Simulation summary

LiNbO2 (P63/mmc), +1% biaxial strain in the (0001) plane, other dimensions held | WC | strain energy: 3.334 meV/atom | average in-plane stress (tensile positive): 5.388 GPa
CdZn₃S₂Se₂ (No. 35), +2.4% equibiaxial strain in (100), other strain components zero | Stillinger-Weber (force field) | strain energy: 13.25 meV/atom | average in-plane stress (tensile positive): 3.799 GPa